Simulation summary

complexation equilibrium [Ce(HO₂)(H₂O)₆]²⁺ + HO₂⁻ ⇌ [Ce(HO₂)₂(H₂O)₅]⁺ + H₂O in water, ligand, in any protonation state: peroxide by r²SCAN-D4/SMD//B3LYP-D4 with no outer waters (remark: the same calculation in ωB97M-V/SMD missed its lab check; the method's mean absolute error on like measurements is 8.8 log units; Ce's f orbital was held fixed, which can move it by several kJ/mol) -> log10 K_assoc at T = 25 °C 11.5
one Kr atom on free-standing monolayer h-BN with a four-atom hole (one N and its three neighbours) whose 6 rim atoms are replaced by O by rev-vdW-DF2 on r²SCAN+rVV10 geometries (remark: r2SCAN+rVV10 missed its lab check on the few such cases measured) -> physisorption energy (negative if bound) -0.139 eV
amorphous oxide of In and Ga in the atomic ratio 1:1, O atom (bonded to 3 In and 1 Ga; 3.84 Å from the defect) at interstitial H (charge +1; as a hydroxyl; nearest metals In at 2.6 Å, In at 2.7 Å, Ga at 2.8 Å, In at 2.8 Å and Ga at 2.9 Å) by DFT-r2SCAN (remark: not checked against measurements; a learned potential made the glass; without the cell's charged background, about 0.2 eV higher per unit of positive charge; with the core hole its sign may differ) -> initial-state chemical shift of the O 1s binding energy from its mean in the defect-free film 0.12 eV, O 1s binding energy shift without final-state effects, relative to the same atom in the absence of the defect 0.11 eV
polar orthorhombic ZrO₂ (space group Pca2_1) with 3.12% of the cations replaced by Lu and 3.12% by Ta, 0 GPa, one Zr₃₀LuTaO₆₄ quasirandom supercell, lowest of the unconstrained ferroelectric switching paths found, 32 formula units by DFT-PBEsol (remark: not checked against measurements) -> ferroelectric switching barrier 35.5 meV per formula unit
zinc-blende ZnS(110), with one H2S for each top Zn, a third of them split into SH and H, surface S atom (bonded to Zn, and to Mo of the adsorbate; accepting 2 H bonds from S; 0.2 Å below the adsorbate-free surface's top heavy atom) beside the adsorbed product of the step S-H* + MoO2Cl2 → S-MoO2Cl* + HCl, surface coverage 0.82 nm⁻² by r²SCAN ΔSCF on r²SCAN+rVV10 geometries (remark: its lab check passed, but had no case like this; the surface is metastable, as it has a lower form; the product may have lower forms) -> S 2p3/2 core-electron binding energy (CEBE) from the adsorbate-free substrate's vacuum level on a scale anchored to one measured line 166.64 eV, XPS chemical shift of S 2p3/2 from the substrate component 0.27 eV, initial-state S 2p3/2 chemical shift referenced to the substrate signal 0.04 eV, S 2p3/2 core-level shift from the substrate line (final-state part only) 0.23 eV
clean Si(001)-(2×1) with a single substitutional As in the top layer, at the nearest equivalent site not directly bonded to the reaction site, reaction BH3(g) → BH2* + H* (dissociative adsorption) at the two atoms of one dimer (bare Si and bare Si), cell cross-section 2.36 nm² parallel to the surface by r²SCAN+rVV10 -> length of the newly formed B-Si bond in the product 1.94 Å, length of the newly formed H-Si bond in the product 1.50 Å
amorphous SiO2 with 4.1 OH per nm², (1,3-cyclohexadiene)(p-cymene)ruthenium adsorbed, 1.45 nm² cell by optB88-vdW//r²SCAN+rVV10 (remark: not checked against measurements; one patch of a glass that a learned potential made; the slab has a lower form) -> adsorption energy of the intact molecule, negative when bound -1.56 eV
Mg_In defect near the interface between amorphous HfO₂ and the amorphous In₂O₃ beneath it, 3.0 Å from interface 1 on the amorphous In₂O₃ side by DFT-r2SCAN (remark: one site in one model; a metastable level in HSE06; the glass itself may hold the carrier; the same calculation in HSE06 missed its lab check) -> (0/-1) charge transition level above the a-In₂O₃ VBM 0.26 eV
α-aluminium oxide, arsenic on the oxygen site (AsO), 1E20 defects/cm3 of charge +5, As shifted off its lattice site (interstitial-like, adjacent vacancy), phonon scattering by carriers not included by HSE06 (partly with r²SCAN force constants) + T-matrix and Boltzmann transport (remark: the same calculation in r2SCAN missed its lab check on dopants that give free carriers; the defect's scattering is probably a little low; rough, as an atom is too loosely held to be harmonic) -> mode-averaged phonon-defect scattering rate at 2 THz with only the interatomic force constants (IFCs) perturbed 10 ns⁻¹, mode-averaged phonon-defect scattering rate at 3 THz with only the interatomic force constants (IFCs) perturbed 100 ns⁻¹, mode-averaged phonon-defect scattering rate at 4 THz with only the interatomic force constants (IFCs) perturbed 180 ns⁻¹, mode-averaged phonon-defect scattering rate at 6 THz with only the interatomic force constants (IFCs) perturbed 380 ns⁻¹, mode-averaged phonon-defect scattering rate at 8 THz with only the interatomic force constants (IFCs) perturbed 340 ns⁻¹, mode-averaged phonon-defect scattering rate at 12 THz with only the interatomic force constants (IFCs) perturbed 320 ns⁻¹
decomposition of adsorbed Si(CH₃)₃ to adsorbed Si(CH₃)₂ and adsorbed CH₃ on the Ni(111) surface by optB88-vdW//rev-vdW-DF2 (remark: the same calculation in rev-vdW-DF2 missed its lab check) -> activation energy from the adsorbed reactant 0.38 eV
the gas-phase reaction PtI3 → PtI2 + I by r²SCAN-D4//PBE0-D3(BJ) (remark: not checked against measurements; spin-orbit coupling is treated only roughly) -> ΔH_diss(298 K) of the bond 135.9 kJ mol⁻¹
bare AlN(10-10), C atom (bonded to 3 H and C; one of 2 alike) of intact adsorbed acetylacetone (enol), coverage 1.08 per nm² by r²SCAN on r²SCAN+rVV10 geometries (remark: at best metastable, as a reacted form is lower) -> net Bader charge of the carbon atom in the ground state 0.05 e, Bader charge on C in the core-hole state, including the charge of the hole -1.11 e, number of electrons gained by the adsorbate on core-hole formation from Bader analysis, which overestimates the charge transfer 0.15, highest minus lowest initial-state C 1s core-level shift (CLS) among like atoms 0.12 eV
anatase TiO2 with 2 In for Ti and 2 Ta for Ti in 8 formula units, lowest arrangement found, stress-free, space group P-1, the ideal anatase cell's axes a ≤ b by PBEsol on r²SCAN+rVV10 geometries (remark: this method missed its lab check) -> electronic contribution to the permittivity along a 5.51, high-frequency relative permittivity ε_∞ in the b direction 5.37, ε^∞_cc 5.15
ligand detachment from adsorbed Rh(cyclo[C(CHCH₃)CHCHCHCH])(cod) to form Rh(cod)* and cyclo[C(CHCH₃)CHCHCHCH]* on Rh(111), cod: 1,5-cyclooctadiene by RPBE//rev-vdW-DF2 (remark: this method puts whole depositions too far uphill) -> reaction energy with each species adsorbed separately -1.11 eV
N_O defect in amorphous In₂O₃, O site whose first shell was In at 2.12, 2.12, 2.18 and 2.25 Å, electron chemical potential at the CBM, atomic chemical potentials set by ½N₂ and ½O₂ by HISS (remark: a learned potential made the glass; not checked against measurements, and a related check on crystals missed; one site in one model) -> formation energy at charge +1 6.04 eV, formation energy at charge -1 3.87 eV
(001) facet of monoclinic-phase HfO₂, fluorinated to 7.6 bridging F per nm², reacted SiMe3Cl (split into C3H9Si (on O) and Cl (on Hf)), surface coverage 0.95 nm⁻² by r²SCAN on r²SCAN+rVV10 geometries (remark: one of several forms of this termination; the surface is metastable, as it has a lower form; other products may be lower) -> ΔE_vac (adsorbate-covered minus adsorbate-free surface) -0.31 eV